Simulation summary

PBEsol ΔSCF on r²SCAN+rVV10 geometries run on a-HfO₂ functionalized with OH at 6.7 groups/nm², C atom (bonded to 3 F and C) of intact adsorbed CF3COOH, 0.84 nm⁻² coverage (remark: not checked against measurements; one small patch, and a learned potential made the glass; at best metastable, as a reacted form is lower; a bond of the surface opens) finished: ΔBE(C 1s) vs. C bonded to 3 F and C in CF₃COOH(g) = -2.49 eV
DD-RSH-CAM run on α-Ga₂O₃, Co at an interstitial site (Coᵢ) finished: closest cobalt–oxygen distance, charge state +4 = 1.85 Å, closest cobalt–oxygen distance, charge state +3 = 1.95 Å, closest cobalt–oxygen distance, charge state +2 = 2.03 Å, closest cobalt–oxygen distance, charge state +1 = 2.10 Å
a mean-field microkinetic model on optB88-vdW//rev-vdW-DF2 (worse than guessing on published processes) run on thermal ALD of NiSi on Ni/Si-terminated NiSi(111) using the pulse sequence Ni(acac)2/SiHCl₃/H₂, doses: 10 Pa for 2 s then 100 Pa for 10 s then 100 Pa for 10 s, with 5 s purges, acac: acetylacetonate (remark: this model missed its lab check; growth from the precursor alone may be false; the model has no sink for the precursor's carbon, so any that stays limits growth; some by-products' volatility is assumed; saturation is unsure, as dense layers rebuild the surface; no growth of NiSi, with solid SiO2 favoured; that may be false, as this functional puts deposition too far uphill; not yet steady) finished: net growth per cycle (GPC) of Ni at 300 °C = 0.00 atoms/nm², net growth per cycle (GPC) of Si at 300 °C = -0.036 atoms/nm², net growth per cycle (GPC) of Ni at 400 °C = 0.041 atoms/nm², net growth per cycle (GPC) of Si at 400 °C = 0.020 atoms/nm²
HSE06 on r²SCAN geometries run on a-In–Ga–Zn–O with cation ratio In:Ga:Zn = 2:1:1, O atom (bonded to 4 In; 2.75 Å from the defect) at an O vacancy holding one H (charge -1; as H on metal; the missing O was bonded to 2 In and 2 Zn; nearest metals Zn at 1.5 Å, In at 2.1 Å, In at 2.2 Å, Zn at 2.4 Å and In at 3.4 Å) (remark: such values missed their lab check; a learned potential made the glass; it may ionize in a larger cell; metals trap two of the electrons, and in HSE06 such forms are almost never as stable as charge +1) finished: ¹⁷O quadrupole coupling C_Q (eQV_zz/h) = 2.01 MHz
r²SCAN+rVV10 run on hydrogenated a-SiCN containing 39 atom % H (Si₃₆N₂₂C₂₈H₅₄ supercell), reaction Si-N + NH3 → Si-NH2 + H-N of one molecule with one Si-N bond, one site selected for a low-lying product, d(Si–N) = 1.79 Å, ∠Si–N–Si = 112° and 127° involving this bond, attacked Si with 4 N neighbors, leaving N with 3 Si (remark: barely checked against measurements; the glass is a bond-switching model; probably about 0.2 eV too low, to judge by coupled cluster on molecules) finished: transition-state energy relative to the gas-phase molecule and pristine glass = 3.04 eV, activation energy relative to the molecule's lowest-energy state next to the bond = 3.47 eV
DFT-LDA run on Gd,Sc-codoped polar orthorhombic (Pca2_1) HfO₂ with Gd on 6.25% and Sc on 6.25% of the cation sites and compensating vacancies on 3.12% of the O sites, zero stress, one Hf₂₈Gd₂Sc₂O₆₂ SQS supercell, best unconstrained minimum-energy path found for switching 32 f.u. (remark: not checked against measurements) finished: energy barrier for polarization reversal = 28.3 meV per formula unit
r²SCAN+rVV10 run on otherwise H-covered Si(001)-2×1, reaction Si2H5* + H* → SiH2* + SiH4(g) (elimination from an adsorbed fragment; the group's SiH3 leaves with the other site's H, and its Si atom bonds to that site) at the two atoms of one dimer (Si-Si2H5 and Si-H), 2.36 nm² cell (remark: not checked against measurements) finished: ΔE‡ = 2.59 eV, reverse activation energy from the adsorbed products = 1.47 eV
ωB97M-V//r²SCAN+rVV10 run on H-covered diamond(001)-2×1, reaction H* + H* → H2(g) (recombinative desorption) at the two atoms of one dimer (C-H and C-H), surface cell area 1.01 nm² (remark: r2SCAN+rVV10 missed its lab check on barriers; a spin crossing wasn't calculated; its electronic state is in doubt; the saddle may be that of another motion) finished: ΔE‡ = 4.88 eV, reverse activation energy from the adsorbed products = 1.02 eV, ΔE‡_overall, largest rise from any state to a subsequent one, desorption step included = 5.04 eV
HSE run on alpha-quartz SiO2 (P3221), As on Si's site next to a vacancy of Si, charge 0, spin 1/2, about C1 symmetry, nucleus: Si with 4 O at 1.61 to 1.62 Å, 3.12 Å from the atom with the most spin (remark: the isotropic part lacks core polarization) finished: isotropic hyperfine interaction with the ²⁹Si nucleus = 0.06 MHz, b(²⁹Si) (A∥ = a + 2b) = -0.41 MHz
PBE0-D3(BJ) run on gaseous TeHMe finished: distance from the central Te to the ligand H atom = 1.658 Å, distance from the central Te to the ligand C atom = 2.141 Å, intrinsic atomic orbital charge on the central Te = 0.14 e, q(Te) of the central atom from Bader analysis = 0.42 e
PBEsol ΔSCF on r²SCAN+rVV10 geometries run on W(110) (clean surface), Mo atom (in Cl4Mo; bonded to 4 Cl, and to 2 W of the surface) of the adsorbed product of the step MoCl5 → MoCl4* + Cl*, 0.88 nm⁻² coverage (remark: its lab check passed, but had no case like this; its calibration, in a metal, may not carry over; the product may have lower forms; less sure for a transition metal in a compound) finished: Mo 3d5/2 binding energy (referenced to the Fermi level, calibrated to one measured line) = 227.79 eV
DFT-LDA run on polar orthorhombic Hf₀.₅Zr₀.₅O₂ (space group 29) with cation-site Sr at 9.38% and compensating O vacancies on 4.69% of the O sublattice, at zero stress, single quasirandom Zr₁₅Hf₁₄Sr₃O₆₁ supercell without domain walls, tensor axes: 1 long axis, 3 along P (P = 0 in fluorite) (remark: not checked against measurements) finished: elastic stiffness coefficient c11 (Voigt notation) = 312 GPa, elastic stiffness coefficient c22 (Voigt notation) = 347 GPa, elastic stiffness coefficient c33 (Voigt notation) = 353 GPa, elastic stiffness coefficient c23 (Voigt notation) = 131 GPa, elastic stiffness coefficient c13 (Voigt notation) = 128 GPa, elastic stiffness coefficient c12 (Voigt notation) = 142 GPa
HSE06 on r²SCAN+rVV10 geometries run on wurtzite GaN containing 33.3 at.% scandium relative to total cations, (0001) film, biaxial strain ε = -2%, one Ga₃₂Sc₁₆N₄₈ quasirandom cell, lowest-lying unconstrained +P to −P path found, 48 f.u. (remark: not checked against measurements) finished: energy barrier for polarization reversal = 84.1 meV per formula unit
RPBE//r²SCAN+rVV10 run on ZnF2(110), ligand transfer F* + AlCl(CH3)2 → Cl* + AlF(CH3)2, which hands Cl to a top Zn atom (originally bonded to 5 F), 1.65 nm² cell (remark: not checked against measurements) finished: binding energy of the reactant on the surface before reaction (negative if bound) = -0.29 eV, ΔE from separated reactants to adsorbed products, prior to desorption = 0.07 eV, energy of reaction from isolated reactants to desorbed products, with the surface in its most stable structure found = -0.29 eV
harmonic transition-state theory on rev-vdW-DF2 run on surface decomposition of AlHI₂* to AlI₂* + H* on the Al termination of Al₃Ta(110) (remark: this method missed its lab check on barriers) finished: log10 of the rate constant of the forward reaction in s⁻¹ at 200 °C = 6.5, log10 of the rate constant of the forward reaction in s⁻¹ at 300 °C = 7.8, log10 of the rate constant of the forward reaction in s⁻¹ at 400 °C = 8.7, log10 of the probability of reaction per surface impingement from the gas at 300 °C = 0.0
optB88-vdW//rev-vdW-DF2 run on TiCpCl adsorbed on Si-terminated C49-TiSi2(021) (axes a < c < b) (remark: the same calculation in rev-vdW-DF2 missed its lab check; the surface itself rearranges) finished: formation energy (reference phases: Ti(s), CH₄(g), HCl(g), H₂(g)) = 1.49 eV
r²SCAN run on WSi₂ (#139), free-standing [110] nanowire (d = 0.58 nm), wire stoichiometry W₃Si₆, 9 atoms in the 1D unit cell (remark: partly reconstructed from the ideal cut; magnetic here, unlike the bulk, perhaps spuriously) finished: N(EF) = 0.411 states/(eV atom)
transition-state theory on r²SCAN+rVV10 run on bare Mo(110) slab, tetrakis(dimethylamido)hafnium adsorbed on a full inhibitor layer of butylphosphonic acid (bound by BuPO3H2 → PC4H10O3* + ½ H2; 5.9 per nm²), supercell area 1.54 nm², p_gas = 10 Pa (remark: not checked against measurements; with estimated vibrations) finished: log10 θeq of the intact molecule at 250 °C, neglecting reactions = -10.8
optB88-vdW//rev-vdW-DF2 run on C₂H₄ adsorbate on the Al/Co-terminated CoAl(110) facet (remark: the same calculation in rev-vdW-DF2 missed its lab check) finished: adsorption energy, with more negative values meaning stronger binding = -1.25 eV, E_form using CH₄ gas and H₂ gas as references = 1.07 eV
r²SCAN+rVV10 run on Cu₂O(100) with 5.6 bridging OH/nm² (model of native copper oxide), tricarbonyl(trimethylenemethane)ruthenium adsorbed on a full inhibitor layer of bis(dimethylamino)dimethylsilane (bound by SiMe2(NMe2)2 + H* → SiC4H12N* + C2H7N; 1.4 per nm²), less one molecule per cell,, 1.43 nm² surface unit cell (remark: not checked against measurements) finished: adsorption energy for molecular (undissociated) adsorption, negative if favourable = -0.78 eV
RPBE//rev-vdW-DF2 run on SiI₂* -> SiI* + I* on RhSi(011) with the MnP structure, Si-terminated, in the b < a < c setting finished: activation energy from the adsorbed reactant = 0.17 eV, apparent activation barrier, referenced to the gas-phase reactant = -1.77 eV
rev-vdW-DF2 run on sublimation 1/2 Ir2(C3H3N2)2(CO)4(s) → IrC5H3N2O2(g) (C3H3N2 has SMILES c1cn[n-]c1), molecular crystal, space group Pnma, 4 formula units per primitive cell, hypothetical packing copied from the Rh analogue (remark: this method missed its lab check on differences between like compounds; this functional's sublimation energies depend on the pseudopotentials) finished: electronic sublimation energy (no vibrational corrections) = 194.4 kJ/mol, enthalpy of sublimation at 298 K, estimated as the static sublimation energy minus 2RT = 189.4 kJ/mol
PBEsol at r²SCAN's lattice run on HfSiO4 (I41/amd), vacancy of Si next to interstitial H, charge -3, C1 but nearly Cs symmetry finished: d(H–O) at the defect = 1.008 Å, d(H···O) from the defect H to the closest acceptor it faces = 1.815 Å
r²SCAN with semicore states run on a-In–Ga–Zn–O with cation ratio In:Ga:Zn = 2:1:2, Zn atom (bonded to 4 O at 1.92 to 2.03 Å), quenched sample no. 1, free of defects (remark: such values missed their lab check; a learned potential made the glass) finished: C_Q(⁶⁷Zn) = -20.3 MHz